Computed values

With r2SCAN+rVV10, we obtain for a sheet of MnBi2Te4 (two layers, parallel, Te over Te) a largest single-site spin moment (m_max) of 4.331 μ_B.
With rev-vdW-DF2, we obtain for a 2D slab of VTe₂ a largest single-site spin moment (m_max) of 0.987 μ_B.